Si2H2Cl4 (space group P21/c) by r2SCAN+rVV10 => volume 22.6 Å³ per atom
P$_2$Pb$_3$Se$_6$ (space group P$\bar{3}$, no. 147), uniaxial strain ∥ [1$\bar{1}$00]: -1% by MS1 => calculated smallest direct gap 1.568 eV